Simulation summary

Calculations on tetragonal Rh2FeSn intermetallic (I4/mmm, no. 139) with DFT (r2SCAN) yield a 4d-projected local density of states at the Fermi level per eV per rhodium atom of 0.23, a 3d-projected local density of states at the Fermi level per eV per iron atom of 0.29, a 5s-projected local density of states at the Fermi level per eV per tin atom of 0.022 and a 5p-projected local density of states at the Fermi level per eV per tin atom of 0.16.
Calculations on L12-ordered Ni3Co with DFT (r2SCAN) yield a 3d-projected local density of states at the Fermi level per eV per cobalt atom of 1.77 and a 3d-projected local density of states at the Fermi level per eV per nickel atom of 0.97.